According to PBEsol ΔSCF on r²SCAN+rVV10 geometries, a surface In atom (bonded to 4 O, and to 2 F of the adsorbate; 1.0 Å below the adsorbate-free surface's top heavy atom) beside reacted WF6 (split into F5W (on In and O) and F (on In)) on clean bixbyite In₂O₃(111) surface (coverage 0.56 per nm²) (remark: its lab check passed, but had no case like this; other products may be lower) has a core-level In 3d5/2 binding-energy shift (relative to the substrate's own line) of 0.41 eV. According to RPBE on r²SCAN geometries, In migration by the vacancy mechanism in IrO2 (P42/mnm) (on Ir's site, paired with a vacancy of Ir) (remark: not checked against measurements; activation energies built on it missed their lab check) has a migration barrier (along [1-10]) of 4.02 eV, a upper bound on the migration barrier (within the (001) plane) of 4.37 eV, a upper bound on the migration barrier (in all three dimensions) of 4.37 eV and a top of the highest hop in which the guest moves (above the lowest guest-vacancy pair) of 2.36 eV. According to HSE06 (partly with r²SCAN force constants) + T-matrix, interstitial As in 4H-SiC (P63mc) (4H polytype, charge +5) (remark: not checked against measurements; the defect's scattering is probably a little low; a charged defect's resonance can depend on the cell's size; from a small supercell, whose images affect the defect strongly) has a lowest resonant phonon-scattering frequency (sharp or broad, from the scattering phase shifts) of 6.8 THz. According to r²SCAN, an In atom (bonded to 6 O at 2.09 to 2.32 Å) in amorphous In-Zn oxide (In:Zn = 1:2) (defect-free, quenched sample 5) (remark: such values missed their lab check, which had only other elements; a learned potential made the glass) has a quadrupole coupling C_Q of ¹¹⁵In of -224 MHz and a field-gradient asymmetry η of 0.56. According to B3LYP-D4/C-PCM, the third transition state in the aqueous cleavage of the Si-Si bond of SiF3-Si(GeH3)3 (a cluster model of SiGe) by OH⁻ (3 further explicit waters, etchant at 1 mol/L, associative path; at this point: Si-Si breaks) has a Si-Si distance (bond to the leaving group) of 3.308 Å and a magnitude of the imaginary frequency of 46 cm-1. At the harmonic transition-state theory on optB88-vdW//rev-vdW-DF2 level, the reaction AlH(Cp)* → AlH* + (Cp)* on Al/Co-terminated CoAl(110) (remark: the same calculation in rev-vdW-DF2 missed its lab check on barriers; an adsorbate's ring lies on the surface, and has nearly left its metal) shows a log10 of the forward rate constant in s⁻¹ (200 °C) of 6.6, a log10 of the forward rate constant in s⁻¹ (300 °C) of 7.8 and a log10 of the forward rate constant in s⁻¹ (400 °C) of 8.7. According to RPBE//r²SCAN+rVV10, the reaction H(surface) + HBr(g) → Br(surface) + H2(g) on Ge(111):H, one H on each top Ge atom, after substituting Br for 0.8 H per nm² (1.25 nm² cell) (remark: r2SCAN+rVV10 missed its lab check on metals) has a mean reaction energy (from zero up to this coverage) of -0.73 eV. According to DD-r²SCAN, a vacant Si site adjacent to a P-for-Si substitution (Va_Si–P_Si) in low quartz (silica) (net spin 1 μB at charge -2 and 0 μB at charge -3, in a metastable form at charge -3) (remark: one charge is never the lowest (negative U); an unsure charge correction; one vibration describes it poorly; such values missed their lab check) has a Huang Rhys factor (charge -2, from the geometry of charge -3) of 68, an effective phonon energy (charge -2, along the -2/-3 configuration coordinate) of 21 meV, a Huang Rhys factor (charge -3, from the geometry of charge -2) of 73, an effective phonon energy (charge -3, along the -2/-3 configuration coordinate) of 21 meV, an emission width at 0 K (electron capture at charge -2) of 0.62 eV and an emission width at 0 K (hole capture at charge -3) of 0.59 eV. According to r²SCAN, C on O's site next to C on O's site in HfO2 (Pca21) (charge 0, at a 4-fold site of O, C1 symmetry, atom: the other of the defect's two C, with 1 C, 4 Hf and 2 O as neighbours) has an on-site force constant (stiffest axis, with all other atoms held) of 44.1 eV/Å², an on-site force constant (middle axis, with all other atoms held) of 22.1 eV/Å² and an on-site force constant (softest axis, with all other atoms held) of 7.37 eV/Å². According to optB86b-vdW on r²SCAN geometries, dissolved Os in MoP (P-6m2) (rich limits set by the pure elements or spontaneous vacancies, ignoring other compounds) (remark: not checked against measurements) has an equilibrium activation energy of diffusion as an interstitial, from its most stable site (Mo-rich) of 6.37 eV and an equilibrium activation energy of diffusion as an interstitial, from its most stable site (P-rich) of 7.74 eV. At the ωB97M-V/SMD//B3LYP-D4 level, aqueous-phase scission of the silicon–germanium bond in SiF₃-Ge(SiH₃)₃ (a molecular model for SiGe) by HF (3 further explicit waters, etchant at 1 mol/L, associative path) (remark: this method missed its lab check) shows an electronic energy of the product complex relative to the separated reactants of -121.8 kJ/mol. According to PW6B95-D3(BJ)//ωB97X-D3(BJ), the gas-phase oxidative addition Ir(MeCp) + GeH4 → IrH(GeH3)(MeCp) (remark: the same calculation in ωB97M-V missed its lab check on transition metals' reaction enthalpies; strong spin-orbit coupling is left out) has a reaction enthalpy at 298 K of -303.1 kJ/mol. At the DD-PBE0 on HSE06 geometries level, a Mg-for-Ga substitution adjacent to a Be-for-Ga substitution (Mg_Ga–Be_Ga) in wurtzite gallium nitride (charge -1, spin 1/2, about C1 symmetry, nucleus: Mg with 4 N at 2.01 to 2.21 Å, part of the defect, 2.21 Å from the atom with the most spin) (remark: the isotropic part lacks core polarization) shows an isotropic ²⁵Mg hyperfine coupling a of 4.13 MHz and an axial ²⁵Mg hyperfine coupling b (A∥ = a + 2b) of -2.00 MHz. At the scalar-relativistic r²SCAN level, an isolated pair of neutral Os and Ir atoms (lowest electronic state found, positive if the Ir end is positive) shows a dipole moment (1.6 Å apart) of 0.11 D, a dipole moment (1.8 Å apart) of -0.32 D and a dipole moment (2 Å apart) of -0.67 D. According to LAK with a full core hole on r²SCAN geometries, an O atom (neighbours Ga at 1.82 Å (which has 4 O), Ga at 1.89 Å (5 O), Ga at 2.04 Å (5 O)) in amorphous In-Ga mixed oxide with a molar In-to-Ga ratio of 1:5 (defect-free, quenched sample 3, rearranged to a lower form, 1 eV broadening, energy scale calibrated to ZnO's measured peak) (remark: not checked against measurements; a learned potential made the glass) has a peak cross-section of the O K-edge absorption (1st of 3 peaks) of 1.32 Mb, a peak cross-section of the O K-edge absorption (2nd of 3 peaks) of 0.69 Mb and a peak cross-section of the O K-edge absorption (3rd of 3 peaks) of 0.65 Mb. According to r²SCAN+rVV10, the short-circuited TiN(111)/Pca2_1-Hf₀.₅Zr₀.₅O₂(001)/TiN(111) heterostructure with each electrode terminated by its N plane (8 cation planes thick, ordered alloy, rock-salt TiN strained to fit the film, abrupt single-domain model, polarization counted from cubic fluorite, with 1 O removed for each outermost cation at its top interface, polarized away from the top interface, at the interface that the polarization points toward) (remark: not checked against measurements; the film reconstructed here) has an areal density of contacts from the film's O to the electrode's Ti of 1.3 per nm², a shortest length of contacts from the film's O to the electrode's Ti of 2.01 Å, a mean length of contacts from the film's O to the electrode's Ti of 2.01 Å, an areal density of contacts from the film's Hf to the electrode's N of 6.3 per nm², a shortest length of contacts from the film's Hf to the electrode's N of 2.25 Å and a mean length of contacts from the film's Hf to the electrode's N of 2.53 Å. According to harmonic transition-state theory on r²SCAN+rVV10//rev-vdW-DF2, AlClI₂_ads → AlI₂_ads + Cl_ads on aluminum-terminated Ni₂Al₃(101̄1) (remark: the same calculation in rev-vdW-DF2 missed its lab check on barriers) has a log10 of the forward rate constant in s⁻¹ (200 °C) of 7.5, a log10 of the forward rate constant in s⁻¹ (300 °C) of 8.4, a log10 of the forward rate constant in s⁻¹ (400 °C) of 9.0, a log10 of the backward rate constant in s⁻¹ (300 °C, per site at unit coverages) of 9.7 and a log10 of the reaction probability per collision from the gas (300 °C) of 0.0. At the DD-PBE0 on HSE06 geometries level, Cl on O's site next to Ta on Zr's site in monoclinic ZrO2 (P21/c) (charge -1, spin 1/2, on the O site with 3 Zr at a mean 2.09 Å, about C1 symmetry, nucleus: Ta with 6 O at 2.09 to 2.32 Å and 1 Cl at 2.39 Å, part of the defect and with the most spin) (remark: transition-metal guests' couplings missed their lab check; this charge is never the stable one; much of the isotropic part may be the PAW potential's error; the PAW potential made test molecules' isotropic parts too large; the orbital term is left out, and may be large; the isotropic part lacks core polarization) shows an isotropic ¹⁸¹Ta hyperfine coupling a of -523 MHz. At the RPBE on r²SCAN geometries level, the recoil ejection of Cl from the surface of Si(111) surface with every top-layer atom capped by a single Cl (kick 50° from the outward normal at a random open azimuth to the Cl atom, which has 1 Cl-Si bond to the surface and is outermost, 1.15 nm² cell at 0 K) (remark: the same calculation in r2SCAN missed its lab check on differences between elements' cohesive energies) shows a frozen-atom removal energy (to take neutral Cl far away with every atom frozen) of 3.68 eV. According to r²SCAN with a full core hole, the O atom (of those within 4 Å) whose 1s level changes most at an O vacancy (charge +2) in a-InGaZnO (In:Ga:Zn = 1:2:1) (remark: such values missed their lab check; a learned potential made the glass; some sites aren't minima in HSE06; some sites include a lasting rearrangement of the glass) has a centroid of the O K-edge absorption (over 528 to 548 eV, with 1 eV broadening, calibrated to ZnO's measured peak, highest of 34 sites) of 538.99 eV, a scatter (1σ) of the centroid of the O K-edge absorption (over 34 sites) of 0.26 eV, a centroid of the O K-edge absorption (over 528 to 548 eV, with 1 eV broadening, calibrated to ZnO's measured peak, mean over the 6 sites where it's bonded to 2 Ga and 1 Zn) of 538.67 eV, a centroid of the O K-edge absorption (over 528 to 548 eV, with 1 eV broadening, calibrated to ZnO's measured peak, mean over the 3 sites where it's bonded to 2 Ga and 2 Zn) of 538.48 eV, a centroid of the O K-edge absorption (over 528 to 548 eV, with 1 eV broadening, calibrated to ZnO's measured peak, mean over the 3 sites where it's bonded to 3 Ga) of 538.73 eV and a centroid of the O K-edge absorption (over 528 to 548 eV, with 1 eV broadening, calibrated to ZnO's measured peak, mean over the 3 sites where it's bonded to 2 In and 1 Ga) of 538.35 eV. According to r²SCAN+rVV10, a C atom (in a molecule with no bond to the surface; bonded to H and 2 C; one of 5 alike) of intact adsorbed PhSH on Ru(0001), with a full layer of H in fcc hollows (coverage 0.99 per nm²) has a bond length C-H of 1.08 Å, a bond length C-C of 1.39 Å and a height above the adsorbate-free surface's top heavy atom of 3.7 Å. According to r²SCAN, an O atom (neighbours Ga at 1.77 Å (which has 4 O), Ga at 1.83 Å (4 O), Ga at 2.19 Å (6 O); 3.29 Å from the defect) at an O vacancy holding one H (charge +1; as H on metal; the missing O was bonded to 3 Ga; nearest metals Ga at 1.7 Å, Ga at 1.9 Å, Ga at 2.8 Å, Ga at 2.9 Å and Ga at 3.2 Å) in a-Ga₂O₃ (remark: such values missed their lab check; a learned potential made the glass) has a quadrupole coupling C_Q of ¹⁷O of 5.32 MHz and a field-gradient asymmetry η of 0.79. According to LDA, monoclinic (P21/c) Hf0.5Zr0.5O2 with Sr on 6.25% of the cation sites and Ta on 12.5% of the cation sites (stress-free, one quasi-random Hf13Zr13Ta4Sr2O64 cell) (remark: not checked against measurements) has an energy relative to the polar Pca21 phase of -52.8 meV per formula unit. According to DD-PBE0 on HSE06 geometries, an interstitial H atom adjacent to a Ti-for-Hf substitution (Hᵢ–Ti_Hf) in ordered Hf₀.₅Zr₀.₅O₂ (Pc) (polar orthorhombic phase, Hf and Zr in alternate (001) planes, charge 0, spin 1/2, about C1 symmetry, nucleus: Ti with 7 O at 2.08 to 2.36 Å and 1 H at 2.30 Å, part of the defect and with the most spin) (remark: transition-metal guests' couplings missed their lab check; the orbital term is left out, and may be large) has an axial ⁴⁷Ti hyperfine coupling b (A∥ = a + 2b) of 17.5 MHz.